DFT results

Compound; Symmetry; Functional; Remark; Result
(100)-oriented ClMgS2Sb surface; C2/m, monoclinic; r2SCAN+rVV10; -; E_surf 0.4 J/m^2
Ge2O7SrZr; C2, monoclinic; r2SCAN+rVV10; with most of the surface rearranged; flatness of the equilibrium crystal shape 1.08